DFT results

We ran DFT (r2SCAN) on a self-supporting film (orientation (110), thickness 1.82 nm) of TiSi2 (titanium disilicide) (#63) (32 atomic layers, both faces Si-terminated and cut 0.40 Å above the next Si layer, 300 K, current along [001], by projection on atomic spheres) and found that its proportion of the total ballistic conductance G_bal in atomic plane 13 from the top (a plane of silicon) is 0.5 %, its proportion of the total ballistic conductance G_bal in atomic plane 14 from the top (a plane of silicon) is 0.5 %, its proportion of the total ballistic conductance G_bal in atomic plane 15 from the top (a plane of silicon) is 0.7 % and its proportion of the total ballistic conductance G_bal in atomic plane 16 from the top (a plane of titanium) is 6.1 %.
When a self-supporting film (orientation (110), thickness 1.91 nm) of AlSc (#221) (8 atomic layers, 300 K, current along [001], by projection on atomic spheres) is calculated with DFT (r2SCAN), the relative contribution of atomic layer 1 from the top (aluminum and scandium) to the ballistic conductance is 15.0 %, the relative contribution of atomic layer 2 from the top (aluminum and scandium) to the ballistic conductance is 14.8 %, the relative contribution of atomic layer 3 from the top (aluminum and scandium) to the ballistic conductance is 11.2 % and the relative contribution of atomic layer 4 from the top (aluminum and scandium) to the ballistic conductance is 8.9 %.
We ran DFT (r2SCAN) on a self-supporting film (orientation (100), thickness 2.2 nm) of TaN (tantalum(III) nitride) (#225) (10 atomic layers, 300 K, current along [011], by projection on atomic spheres) and found that its relative contribution of atomic layer 1 from the top (tantalum and nitrogen) to the ballistic conductance is 10.9 %, its relative contribution of atomic layer 2 from the top (tantalum and nitrogen) to the ballistic conductance is 11.3 %, its relative contribution of atomic layer 3 from the top (tantalum and nitrogen) to the ballistic conductance is 9.5 %, its relative contribution of atomic layer 4 from the top (tantalum and nitrogen) to the ballistic conductance is 8.7 %, its relative contribution of atomic layer 5 from the top (tantalum and nitrogen) to the ballistic conductance is 9.6 % and its relative contribution of atomic layer 6 from the top (tantalum and nitrogen) to the ballistic conductance is 9.6 %.
When a self-supporting film (orientation (0001), thickness 1.28 nm) of WC (tungsten monocarbide) (#187) (9 atomic layers, both faces W-terminated, with 6.8 F atoms/nm² adsorbed in an ordered layer on the top face, 300 K, current along [11-20], by projection on atomic spheres) is calculated with DFT (r2SCAN), the ballistic conductance projected onto the F adsorbate, normalized to the total is 0.6 %, the proportion of the total ballistic conductance G_bal in atomic plane 1 from the top (a plane of tungsten) is 25.6 %, the proportion of the total ballistic conductance G_bal in atomic plane 2 from the top (a plane of carbon) is 0.7 %, the proportion of the total ballistic conductance G_bal in atomic plane 3 from the top (a plane of tungsten) is 14.0 %, the proportion of the total ballistic conductance G_bal in atomic plane 4 from the top (a plane of carbon) is 0.2 % and the proportion of the total ballistic conductance G_bal in atomic plane 5 from the top (a plane of tungsten) is 13.7 %.
We ran DFT (r2SCAN) on a self-supporting film (orientation (112), thickness 0.66 nm) of NbP (niobium monophosphide) (#109) (6 atomic layers, unlike faces with the top one Nb-terminated, with 3.4 H atoms/nm² adsorbed in an ordered layer on the top face, 300 K, current along [1-10], by projection on atomic spheres) (remark: very sensitive to the Fermi level) and found that its proportion of the total ballistic conductance G_bal in atomic plane 6 from the top (a plane of phosphorus) is 2.8 %.
When a free-standing 2.3 nm diameter [110] nanowire of Au (Fm-3m) (69 atoms per repeat, 300 K, current along the wire, by projection on atomic spheres) is calculated with DFT (r2SCAN), the ballistic conductance fraction at undercoordinated sites is 39.0 %.